DFT results

compound; space group; functional; remark; result; observed
orthorhombic BaCdO₂; Pnma; HSE; -; "electronic dielectric constant 4.31; refraction index 2.08; birefringence 0.019; R (below Eg) 0.122; electronic part of the polarisability (αel) 8.48 Å³ per formula unit"; -
tetragonal Ba₃Fe₂O₆; I4/mmm; r²SCAN+U and HSE06; -; "electronic dielectric constant 4.41; ε_ion 14.7; refraction index 2.10; birefringence 0.137; R (below Eg) 0.126; electronic part of the polarisability (αel) 21.9 Å³ per formula unit"; -
tetragonal Ta₂RuPtSn₂; I-42d; r²SCAN; -; "electronic dielectric constant 18.5; ε_ion 9.10; refraction index 4.30; birefringence 0.003; R (below Eg) 0.388; electronic part of the polarisability (αel) 24.3 Å³ per formula unit"; -
Ge2SiS6; Ibam; HSE; -; "electronic dielectric constant 5.03; refraction index 2.24; birefringence 0.058; R (below Eg) 0.147; electronic part of the polarisability (αel) 29.7 Å³ per formula unit"; -
NaBa4Bi3O12; Im-3m; r²SCAN; has imaginary modes; "electronic dielectric constant 4.65; refraction index 2.16; birefringence 0.000; R (below Eg) 0.134; electronic part of the polarisability (αel) 41.1 Å³ per formula unit; max. polar LO freq. 675 cm^-1"; -
rhombohedral Ba₂PbB₆O₁₂; R-3c; r²SCAN; -; "electronic dielectric constant 2.94; ε_ion 7.50; refraction index 1.71; birefringence 0.107; R (below Eg) 0.069; electronic part of the polarisability (αel) 26.4 Å³ per formula unit"; -
murdochite-type Ni₆MnO₈; -; HSE; -; "electronic dielectric constant 5.00; refraction index 2.24; birefringence 0.000; R (below Eg) 0.146; electronic part of the polarisability (αel) 19.7 Å³ per formula unit"; -
scheelite-type LiBiF₄; -; r²SCAN; -; "electronic dielectric constant 2.77; ε_ion 16.0; refraction index 1.67; birefringence 0.082; R (below Eg) 0.062; electronic part of the polarisability (αel) 6.91 Å³ per formula unit"; -
trigonal K₃Na(SO₄)₂; P-3m1; HSE; -; "electronic dielectric constant 2.23; refraction index 1.49; birefringence 0.012; R (below Eg) 0.039; electronic part of the polarisability (αel) 14.1 Å³ per formula unit"; refractive index = 1.499 (glaserite, at 589 nm, along c, 298 K), size of the birefringence = 0.006 (glaserite)
tetragonal Sm₂Bi₂Ti₃O₁₂; I4/mmm; HSE; -; "electronic dielectric constant 5.38; refraction index 2.32; birefringence 0.059; R (below Eg) 0.158; electronic part of the polarisability (αel) 33.3 Å³ per formula unit"; -
tetragonal ZnBeO₂; I-42d; r²SCAN; -; "electronic dielectric constant 3.57; ε_ion 4.85; refraction index 1.89; birefringence 0.019; R (below Eg) 0.095; electronic part of the polarisability (αel) 3.95 Å³ per formula unit"; -
tetragonal NaCuO; I4/mmm; HSE; -; "electronic dielectric constant 3.67; refraction index 1.92; birefringence 0.154; R (below Eg) 0.099; electronic part of the polarisability (αel) 5.02 Å³ per formula unit"; -
monoclinic Rb₂Ti₆O₁₃; C2/m; r²SCAN; -; "electronic dielectric constant 4.82; ε_ion 31.3; refraction index 2.20; birefringence 0.224; R (below Eg) 0.140; electronic part of the polarisability (αel) 36.5 Å³ per formula unit"; -
ThCr2Si2-type BaZn₂P₂; -; r²SCAN; -; "electronic dielectric constant 10.7; ε_ion 19.2; refraction index 3.26; birefringence 0.267; R (below Eg) 0.282; electronic part of the polarisability (αel) 19.4 Å³ per formula unit"; -
monoclinic NaAg(CN)₂; C2/c; HSE; -; "electronic dielectric constant 2.79; refraction index 1.67; birefringence 0.118; R (below Eg) 0.063; electronic part of the polarisability (αel) 9.18 Å³ per formula unit"; -
rhombohedral La₃YO₆; R-3; r²SCAN; -; "electronic dielectric constant 3.95; ε_ion 12.1; refraction index 1.99; birefringence 0.026; R (below Eg) 0.109; electronic part of the polarisability (αel) 20.7 Å³ per formula unit"; -
α-FeP₄; -; r²SCAN; -; "electronic dielectric constant 16.3; ε_ion 3.93; refraction index 4.03; birefringence 0.069; R (below Eg) 0.363; electronic part of the polarisability (αel) 14.3 Å³ per formula unit"; -
monoclinic Ba₂YCu₅S₆; C2/m; HSE; -; "electronic dielectric constant 6.41; refraction index 2.53; birefringence 0.130; R (below Eg) 0.188; electronic part of the polarisability (αel) 43.3 Å³ per formula unit"; -
cubic perovskite SrSiO₃; -; r²SCAN; -; "electronic dielectric constant 3.67; ε_ion 16.9; refraction index 1.92; birefringence 0.000; R (below Eg) 0.099; electronic part of the polarisability (αel) 5.50 Å³ per formula unit"; SrSiO3 (monoclinic): refractive index = 1.637 (at 589 nm, larger of two listed indices)
anhydrite (CaSO₄); Cmcm; HSE; -; "electronic dielectric constant 2.52; refraction index 1.59; birefringence 0.052; R (below Eg) 0.051; electronic part of the polarisability (αel) 6.10 Å³ per formula unit"; electronic permittivity = 2.5 (anhydrite, polycrystal, at optical frequencies), refractive index = 1.569 (orthorhombic, single value listed), size of the birefringence = 0.044 (anhydrite, at 589 nm)
orthorhombic BaCaMgSbAs; Cmc2₁; HSE; -; "electronic dielectric constant 8.33; refraction index 2.89; birefringence 0.062; R (below Eg) 0.236; electronic part of the polarisability (αel) 25.8 Å³ per formula unit"; -
monoclinic Ag₂Al₂TeS₃; C2; r²SCAN; -; "electronic dielectric constant 5.89; ε_ion 2.55; refraction index 2.43; birefringence 0.091; R (below Eg) 0.173; electronic part of the polarisability (αel) 27.6 Å³ per formula unit"; -
cubic Ba₂CrTaO₆; Fm-3m; HSE; -; "electronic dielectric constant 4.71; refraction index 2.17; birefringence 0.000; R (below Eg) 0.136; electronic part of the polarisability (αel) 17.3 Å³ per formula unit"; -
monoclinic CaBiO₂Cl; P2₁/m; r²SCAN; -; "electronic dielectric constant 3.78; ε_ion 8.99; refraction index 1.94; birefringence 0.150; R (below Eg) 0.103; electronic part of the polarisability (αel) 11.4 Å³ per formula unit"; -